{"compound": "Cs6Fe3Br14", "space_group": "P1, no. 1", "method": "r2SCAN+U+rVV10", "mean Bader basin volume (Cs) [Å³]": 38.5, "mean Bader basin volume (Fe) [Å³]": 12.5, "mean Bader basin volume (Br) [Å³]": 41.8}